Formula, System, Functional, Remark, Result
Si on C's site near the interface of nitrided SiO2 on the polar faces of 4H-SiC, "5.8 Å into the 4H-SiC from interface 2, the C face, (000-1), of 4H-SiC against nitrided SiO2, at a site bonded to 4 Si", hybrid DFT (HSE06), one site in one model; this method missed its lab check, "ε(+1/0) − E_VBM, 4H-SiC 0.33 eV; EC − E(+1/0) for 4H-SiC 2.81 eV; (+1/0) charge transition level above the a-SiO2 VBM 2.67 eV; E_CBM(a-SiO2) − ε(+1/0) 4.81 eV"
a Si vacancy near the interface of Al2O3 on 4H-SiC(0001), "1.4 Å into the 4H-SiC from interface 2, the C face, (000-1), of 4H-SiC against Al2O3, at a site bonded to 4 C", DFT (r2SCAN), one site in one model; a metastable level in HSE06; the defect moves or rebonds away from this site; includes a wider rearrangement of the stack; not converged with the cell's size; the same calculation in HSE06 missed its lab check, "ε(+2/+1) − E_VBM, 4H-SiC 2.55 eV"